Computed values

According to CCSD(T)//ωB97X-D3(BJ), the gas-phase dissociative ionization e⁻ + InMe2(OSiH3) → InMe2 + SiH3O⁺ (rearranged) + 2 e⁻ (remark: not checked against measurements) has a thermochemical threshold Eth(0 K) of 10.57 eV.
According to r2SCAN-D4//ωB97X-D3(BJ), the gas-phase dissociative ionization e⁻ + Ta(NEt)F3 → TaF3 + NEt⁺ (rearranged) + 2 e⁻ (remark: not checked against measurements) has a thermochemical threshold Eth(0 K) of 12.71 eV.
According to CCSD(T)//ωB97X-D3(BJ), the gas-phase ion-pair formation e⁻ + CHF2OCH3 → CHF2OCH2⁺ + H⁻ + e⁻ (parent molecule: difluoromethyl methyl ether) (remark: not checked against measurements) has a thermochemical threshold Eth(0 K) of 11.26 eV.
According to r2SCAN-D4//ωB97X-D3(BJ), the gas-phase dissociative ionization e⁻ + Me2C=CH2 → CH3C(CH)CH3⁺ (rearranged) + H + 2 e⁻ (parent molecule: isobutene) has a thermochemical threshold Eth(0 K) of 11.65 eV.
At the PBE0-D3(BJ)//ωB97X-D3(BJ) level, the gas-phase ion-pair formation e⁻ + GaH2I → GaH2⁺ + I⁻ + e⁻ (remark: not checked against measurements) shows a thermochemical threshold Eth(0 K) of 7.37 eV.
According to B2GP-PLYP-D3(BJ)//ωB97X-D3(BJ), the gas-phase ion-pair formation e⁻ + SiCl2(OMe2) → SiCl(OMe2)⁺ + Cl⁻ + e⁻ (remark: not checked against measurements) has a thermochemical threshold Eth(0 K) of 6.66 eV.
At the ωB97M-V//ωB97X-D3(BJ) level, the gas-phase dissociative ionization e⁻ + Y(SiH3)3 → Y(SiH3)2 + SiH3⁺ + 2 e⁻ (remark: not checked against measurements) shows a thermochemical threshold Eth(0 K) of 10.46 eV.
At the ωB97M-V//ωB97X-D3(BJ) level, the gas-phase dissociative ionization e⁻ + GaFBr2 → GaFBr + Br⁺ + 2 e⁻ (remark: not checked against measurements) shows a thermochemical threshold Eth(0 K) of 15.13 eV.
According to PBE0-D3(BJ)//ωB97X-D3(BJ), the O⁻ + ReO(OH)⁺ ion-pair channel of gas-phase ReO2(OH) under electron impact (remark: not checked against measurements) has a thermochemical threshold Eth(0 K) of 13.76 eV.
At the B2GP-PLYP-D3(BJ)//ωB97X-D3(BJ) level, the gas-phase dissociative ionization e⁻ + NiF(dmap) → Ni(dmap) + F⁺ + 2 e⁻ (dmap: 1-dimethylamino-2-propoxo) (remark: not checked against measurements; spin-contaminated; an electronic state is unsure) shows a thermochemical threshold Eth(0 K) of 23.30 eV.
At the B2GP-PLYP-D3(BJ)//ωB97X-D3(BJ) level, the gas-phase dissociative electron attachment e⁻ + Ta(OMe)4 → Ta(OMe)3 + OCH3⁻ (remark: not checked against measurements) shows a thermochemical threshold Eth(0 K) of 2.33 eV.
According to ωB97M-V//ωB97X-D3(BJ), the gas-phase dissociative electron attachment e⁻ + GaMe2(NEt2) → GaMe2 + NEt2⁻ (remark: not checked against measurements) has a thermochemical threshold Eth(0 K) of 2.70 eV.
According to PBE0-D3(BJ)//ωB97X-D3(BJ), the gas-phase ion-pair formation e⁻ + PO(OMe)2 → P(OMe)2⁺ + O⁻ + e⁻ (remark: not checked against measurements) has a thermochemical threshold Eth(0 K) of 10.54 eV.
According to PBE0-D3(BJ)//ωB97X-D3(BJ), the dissociative attachment process e + TeOF3 → O + TeF3⁻ in the gas phase (remark: not checked against measurements) has a thermochemical threshold Eth(0 K) of -0.01 eV.
At the CCSD(T)//ωB97X-D3(BJ) level, the dissociative attachment process e + SnBr2 → Br + SnBr⁻ in the gas phase (remark: not checked against measurements) shows a thermochemical threshold Eth(0 K) of 1.86 eV.
According to ωB97M-V//ωB97X-D3(BJ), the gas-phase dissociative ionization e⁻ + Ni(MeCp)(OH) → Ni(MeCp) + OH⁺ + 2 e⁻ (remark: not checked against measurements) has a thermochemical threshold Eth(0 K) of 17.00 eV.
According to ωB97M-V//ωB97X-D3(BJ), the appearance of I⁺ from gaseous WI3 under electron impact (co-products: WI2 + 2 e⁻) (remark: not checked against measurements; includes a large, rough spin-orbit shift) has a thermochemical threshold Eth(0 K) of 13.27 eV.
According to CCSD(T)//ωB97X-D3(BJ), the gas-phase ion-pair formation e⁻ + NHiPr → MeCH=NH⁺ + CH3⁻ + e⁻ (parent molecule: isopropylaminyl radical) (remark: not checked against measurements) has a thermochemical threshold Eth(0 K) of 10.10 eV.
At the B2GP-PLYP-D3(BJ)//ωB97X-D3(BJ) level, the appearance of Cl⁺ from gaseous ZrCl(NH2)3 under electron impact (co-products: Zr(NH2)3 + 2 e⁻) (remark: not checked against measurements) shows a thermochemical threshold Eth(0 K) of 18.16 eV.
According to CCSD(T)//ωB97X-D3(BJ), the TiO⁺ + OH⁻ channel in the electron-impact ion-pair dissociation of gas-phase TiO(OH) (remark: not checked against measurements; some of this molecule's thresholds have a large triples correction) has a thermochemical threshold Eth(0 K) of 9.77 eV.
According to r2SCAN-D4//ωB97X-D3(BJ), the gas-phase dissociative electron attachment e⁻ + GaH2Ph → GaHPh⁻ + H (remark: not checked against measurements) has a thermochemical threshold Eth(0 K) of 2.10 eV.
According to PBE0-D3(BJ)//ωB97X-D3(BJ), the reaction NbOF(g) + e⁻ → NbF⁺(g) + O(g) + 2e⁻ (remark: not checked against measurements) has a thermochemical threshold Eth(0 K) of 14.64 eV.
At the PBE0-D3(BJ)//ωB97X-D3(BJ) level, the gas-phase dissociative electron attachment e⁻ + SiH(OEt)2 → Si(OEt)2 + H⁻ (remark: not checked against measurements) shows a thermochemical threshold Eth(0 K) of 1.20 eV.
According to r2SCAN-D4//ωB97X-D3(BJ), the gas-phase ion-pair formation e⁻ + SiI2 → SiI⁺ + I⁻ + e⁻ (remark: not checked against measurements) has a thermochemical threshold Eth(0 K) of 7.20 eV.
According to PBE0-D3(BJ)//ωB97X-D3(BJ), the gas-phase dissociative ionization e⁻ + Cr(CO)4 → Cr(CO)3⁺ + CO + 2 e⁻ has a thermochemical threshold Eth(0 K) of 7.68 eV.
At the PBE0-D3(BJ)//ωB97X-D3(BJ) level, the gas-phase dissociative ionization e⁻ + Ru(MeCp)(dmpd) → Ru(dmpd)⁺ + MeCp + 2 e⁻ (dmpd: 2,4-dimethylpentadienyl) (remark: not checked against measurements) shows a thermochemical threshold Eth(0 K) of 10.77 eV.
According to CCSD(T)//ωB97X-D3(BJ), the TiF2 + Cl⁻ channel of DEA to gaseous TiF2Cl (remark: not checked against measurements) has a thermochemical threshold Eth(0 K) of 1.36 eV.
According to PBE0-D3(BJ)//ωB97X-D3(BJ), the gas-phase ion-pair formation e⁻ + Mo(MeCp)(CO)(NO) → Mo(CO)(NO)⁺ + MeCp⁻ + e⁻ (remark: not checked against measurements; the double hybrid and the other functionals disagree) has a thermochemical threshold Eth(0 K) of 10.00 eV.
At the B2GP-PLYP-D3(BJ)//ωB97X-D3(BJ) level, dissociative electron ionisation of isolated MoH(CO)3 (products: MoH(CO)2, CO⁺, 2 e⁻) (remark: not checked against measurements) shows a thermochemical threshold Eth(0 K) of 15.57 eV.
At the PBE0-D3(BJ)//ωB97X-D3(BJ) level, the Os(OH)3⁺ + OH⁻ channel in the electron-impact ion-pair dissociation of gas-phase Os(OH)4 (remark: not checked against measurements; a ground state's spin is unsure) shows a thermochemical threshold Eth(0 K) of 9.28 eV.
At the B2GP-PLYP-D3(BJ)//ωB97X-D3(BJ) level, the gas-phase ion-pair formation e⁻ + Pt(MeCp)Me2 → Pt(MeCp)Me⁺ + CH3⁻ + e⁻ (remark: not checked against measurements) shows a thermochemical threshold Eth(0 K) of 9.37 eV.
According to CCSD(T)//ωB97X-D3(BJ), the gas-phase ion-pair formation e⁻ + La(NH2) → La⁺ + NH2⁻ + e⁻ (remark: not checked against measurements; an atom's spin-orbit lowering may be too small) has a thermochemical threshold Eth(0 K) of 9.03 eV.